Within DFT (r2SCAN), Pd2AgSe (space group Cmcm) is found to have a number of 4d electrons per palladium atom in filled states of 9.3, a barycentre of the filled part of the Pd 4d band referenced to the Fermi energy of -2.72 eV, a number of 4d electrons per silver atom in filled states of 9.8, a barycentre of the filled part of the Ag 4d band referenced to the Fermi energy of -4.35 eV, a number of 4p electrons per selenium atom in filled states of 4.3 and a barycentre of the filled part of the Se 4p band referenced to the Fermi energy of -4.64 eV.
Within r2SCAN+U+rVV10, FrTi2Br7 (space group P21/m) is found to have a number of 3d electrons per titanium atom in filled states of 2.5, a VBM-referenced center of mass of the occupied Ti 3d partial DOS of -1.90 eV, a number of 4p electrons per bromine atom in filled states of 5.4 and a VBM-referenced center of mass of the occupied Br 4p partial DOS of -2.35 eV.
Within r2SCAN+rVV10, monoclinic Cs3AcBi2Te6 (space group C2/m, no. 12) is found to have a number of 5p electrons per cesium atom in filled states of 6.0, a VBM-referenced center of mass of the occupied Cs 5p partial DOS of -8.26 eV, a number of 6s electrons per bismuth atom in filled states of 2.0, a VBM-referenced center of mass of the occupied Bi 6s partial DOS of -10.00 eV, a number of 6p electrons per bismuth atom in filled states of 2.4 and a number of 6d electrons per actinium atom in filled states of 1.8.
Within DFT (r2SCAN), orthorhombic CaCuScTeS2 (space group Cmcm, no. 63) is found to have a number of 3d electrons per copper atom in filled states of 9.7, a VBM-referenced center of mass of the occupied Cu 3d partial DOS of -3.07 eV, a number of 3d electrons per scandium atom in filled states of 1.7, a number of 5s electrons per tellurium atom in filled states of 1.8, a VBM-referenced center of mass of the occupied Te 5s partial DOS of -11.75 eV and a number of 5p electrons per tellurium atom in filled states of 4.9.
Within DFT (r2SCAN), orthorhombic VCr14Mn (space group Cmmm, no. 65) is found to have a number of 3d electrons per vanadium atom in filled states of 3.9, a barycentre of the filled part of the V 3d band referenced to the Fermi energy of -1.76 eV, a number of 3d electrons per chromium atom in filled states of 5.0, a barycentre of the filled part of the Cr 3d band referenced to the Fermi energy of -2.52 eV, a number of 3d electrons per manganese atom in filled states of 5.6 and a barycentre of the filled part of the Mn 3d band referenced to the Fermi energy of -3.38 eV.
trigonal FrRbTeF6 (space group P3, no. 143) was studied in DFT (r2SCAN), where its number of 2p electrons per fluorine atom in filled states equals 5.7 and its VBM-referenced center of mass of the occupied F 2p partial DOS equals -3.19 eV.
Within DFT (r2SCAN), tetragonal CaPd2Sb2 (space group P4/nmm, no. 129) is found to have a number of 4d electrons per palladium atom in filled states of 9.4, a barycentre of the filled part of the Pd 4d band referenced to the Fermi energy of -3.39 eV, a number of 5s electrons per antimony atom in filled states of 1.7, a barycentre of the filled part of the Sb 5s band referenced to the Fermi energy of -9.67 eV, a number of 5p electrons per antimony atom in filled states of 3.7 and a barycentre of the filled part of the Sb 5p band referenced to the Fermi energy of -3.43 eV.
Within r2SCAN+rVV10, YBiTe3 (space group P21/m) is found to have a number of 4d electrons per yttrium atom in filled states of 1.8, a number of 6s electrons per bismuth atom in filled states of 2.0, a VBM-referenced center of mass of the occupied Bi 6s partial DOS of -10.57 eV, a number of 6p electrons per bismuth atom in filled states of 2.5, a number of 5s electrons per tellurium atom in filled states of 1.8 and a VBM-referenced center of mass of the occupied Te 5s partial DOS of -10.30 eV.
Sr2PdSi (space group Amm2) was studied in DFT (r2SCAN), where its number of 4d electrons per palladium atom in filled states equals 9.5, its barycentre of the filled part of the Pd 4d band referenced to the Fermi energy equals -3.23 eV, its number of 3p electrons per silicon atom in filled states equals 3.8 and its barycentre of the filled part of the Si 3p band referenced to the Fermi energy equals -1.93 eV.
cubic Ba2AgSb (space group Fm-3m, no. 225) was studied in r2SCAN+rVV10, where its number of 5p electrons per barium atom in filled states equals 6.0, its VBM-referenced center of mass of the occupied Ba 5p partial DOS equals -14.09 eV, its number of 4d electrons per silver atom in filled states equals 9.9, its VBM-referenced center of mass of the occupied Ag 4d partial DOS equals -4.52 eV, its number of 5s electrons per antimony atom in filled states equals 1.8 and its VBM-referenced center of mass of the occupied Sb 5s partial DOS equals -8.52 eV.
Within DFT (r2SCAN), monoclinic Y2Zn2InAl (space group Cm, no. 8) is found to have a number of 5p electrons per indium atom in filled states of 2.8, a barycentre of the filled part of the In 5p band referenced to the Fermi energy of -2.34 eV, a number of 3p electrons per aluminum atom in filled states of 2.7 and a barycentre of the filled part of the Al 3p band referenced to the Fermi energy of -2.35 eV.
tetragonal Sr2Pd4P3 (space group I-4m2, no. 119) was studied in DFT (r2SCAN), where its number of 4d electrons per palladium atom in filled states equals 9.3, its barycentre of the filled part of the Pd 4d band referenced to the Fermi energy equals -3.13 eV, its number of 3p electrons per phosphorus atom in filled states equals 4.0 and its barycentre of the filled part of the P 3p band referenced to the Fermi energy equals -3.54 eV.
Within DFT (r2SCAN), Fe6IrGe (space group P4/mmm) is found to have a number of 3d electrons per iron atom in filled states of 6.7, a barycentre of the filled part of the Fe 3d band referenced to the Fermi energy of -2.86 eV, a number of 5d electrons per iridium atom in filled states of 8.1, a barycentre of the filled part of the Ir 5d band referenced to the Fermi energy of -3.55 eV, a number of 4s electrons per germanium atom in filled states of 1.5 and a barycentre of the filled part of the Ge 4s band referenced to the Fermi energy of -9.89 eV.
Within DFT (r2SCAN), tetragonal La2Pt2Ag (space group P4/mbm, no. 127) is found to have a number of 5d electrons per lanthanum atom in filled states of 2.1, a barycentre of the filled part of the La 5d band referenced to the Fermi energy of -2.88 eV, a number of 4f electrons per lanthanum atom in filled states of 0.2, a barycentre of the filled part of the La 4f band referenced to the Fermi energy of -2.63 eV, a number of 5d electrons per platinum atom in filled states of 9.0 and a barycentre of the filled part of the Pt 5d band referenced to the Fermi energy of -3.31 eV.
Ti2CuSi2 (space group C2/m) was studied in DFT (r2SCAN), where its number of 3d electrons per titanium atom in filled states equals 3.0, its barycentre of the filled part of the Ti 3d band referenced to the Fermi energy equals -1.77 eV, its number of 3d electrons per copper atom in filled states equals 9.6, its barycentre of the filled part of the Cu 3d band referenced to the Fermi energy equals -4.34 eV, its number of 3p electrons per silicon atom in filled states equals 3.2 and its barycentre of the filled part of the Si 3p band referenced to the Fermi energy equals -3.79 eV.
MnPa2S6 (space group Pnnm) was studied in r2SCAN+rVV10, where its number of 3d electrons per manganese atom in filled states equals 5.3, its VBM-referenced center of mass of the occupied Mn 3d partial DOS equals -2.81 eV, its number of 6d electrons per protactinium atom in filled states equals 2.7, its number of 5f electrons per protactinium atom in filled states equals 1.7, its VBM-referenced center of mass of the occupied Pa 5f partial DOS equals -1.86 eV and its number of 3p electrons per sulfur atom in filled states equals 4.4.
Within DFT (r2SCAN), monoclinic Sc8SbTe3 (space group Pm, no. 6) is found to have a number of 3d electrons per scandium atom in filled states of 2.0, a barycentre of the filled part of the Sc 3d band referenced to the Fermi energy of -1.49 eV, a number of 5s electrons per antimony atom in filled states of 1.5, a barycentre of the filled part of the Sb 5s band referenced to the Fermi energy of -10.24 eV, a number of 5p electrons per antimony atom in filled states of 4.0 and a barycentre of the filled part of the Sb 5p band referenced to the Fermi energy of -3.46 eV.
trigonal Ca2RhIn6 (space group P-3m1, no. 164) was studied in DFT (r2SCAN), where its number of 4d electrons per rhodium atom in filled states equals 8.5, its barycentre of the filled part of the Rh 4d band referenced to the Fermi energy equals -2.16 eV, its number of 5s electrons per indium atom in filled states equals 1.2, its barycentre of the filled part of the In 5s band referenced to the Fermi energy equals -5.53 eV, its number of 5p electrons per indium atom in filled states equals 2.2 and its barycentre of the filled part of the In 5p band referenced to the Fermi energy equals -2.90 eV.
Within r2SCAN+U+rVV10, monoclinic FeSn2O2Cl2 (space group C2/m, no. 12) is found to have a number of 2p electrons per oxygen atom in filled states of 5.0, a VBM-referenced center of mass of the occupied O 2p partial DOS of -4.09 eV, a number of 3p electrons per chlorine atom in filled states of 5.5 and a VBM-referenced center of mass of the occupied Cl 3p partial DOS of -3.19 eV.
Within r2SCAN+rVV10, monoclinic NiPdAu2Bi6 (space group P21/c, no. 14) is found to have a number of 3d electrons per nickel atom in filled states of 8.9, a barycentre of the filled part of the Ni 3d band referenced to the Fermi energy of -1.99 eV, a number of 4d electrons per palladium atom in filled states of 9.3, a barycentre of the filled part of the Pd 4d band referenced to the Fermi energy of -3.14 eV, a number of 5d electrons per gold atom in filled states of 9.6 and a barycentre of the filled part of the Au 5d band referenced to the Fermi energy of -4.84 eV.
Within r2SCAN+rVV10, La4PNSe2 (space group P2/m) is found to have a number of 5d electrons per lanthanum atom in filled states of 1.8, a barycentre of the filled part of the La 5d band referenced to the Fermi energy of -2.77 eV, a number of 4f electrons per lanthanum atom in filled states of 0.2, a barycentre of the filled part of the La 4f band referenced to the Fermi energy of -2.38 eV, a number of 3p electrons per phosphorus atom in filled states of 3.7 and a barycentre of the filled part of the P 3p band referenced to the Fermi energy of -2.57 eV.
triclinic TlAgSn2Cl6 (space group P1, no. 1) was studied in r2SCAN+rVV10, where its number of 6s electrons per thallium atom in filled states equals 2.0, its VBM-referenced center of mass of the occupied Tl 6s partial DOS equals -3.64 eV, its number of 6p electrons per thallium atom in filled states equals 0.8, its number of 4d electrons per silver atom in filled states equals 9.9, its VBM-referenced center of mass of the occupied Ag 4d partial DOS equals -1.78 eV and its number of 5s electrons per tin atom in filled states equals 1.9.
Within DFT (r2SCAN), tetragonal YPdSi3 (space group I4mm, no. 107) is found to have a number of 4d electrons per yttrium atom in filled states of 2.1, a barycentre of the filled part of the Y 4d band referenced to the Fermi energy of -3.38 eV, a number of 4d electrons per palladium atom in filled states of 9.2, a barycentre of the filled part of the Pd 4d band referenced to the Fermi energy of -4.97 eV, a number of 3p electrons per silicon atom in filled states of 2.8 and a barycentre of the filled part of the Si 3p band referenced to the Fermi energy of -4.45 eV.
Within DFT (r2SCAN), rhombohedral dysprosium (space group R-3m, no. 166) is found to have a number of 5d electrons per dysprosium atom in filled states of 2.1 and a barycentre of the filled part of the Dy 5d band referenced to the Fermi energy of -1.06 eV.